Simulation summary

crystal; symmetry; case; method; remark; intrinsic resistivity at 300 K [micro-ohm cm]
Pd1 Se1 Te1; P3m1; -; r²SCAN; -; 26.4
intermetallic Ir2CuZn5; I4/mmm; -; r²SCAN; -; 16.1
lutetium gold copper germanide Lu2AuCuGe2; P3m1; -; PBEsol; doubtful; 38.6
intermetallic TiTaPtAl5; P4/mmm; -; PBEsol; -; 88.4
Ti2InN; R3m; -; PBEsol; -; 32.5
lanthanum indium oxide La4In2O; I4/mmm; -; PBEsol; -; 112.2
hafnium tantalum silicide Hf2TaSi6; C222; -; r²SCAN; -; 13.7
intermetallic SrAg2Al; R3m; using the SrAg2Zn cell parameters; PBEsol; -; 17.2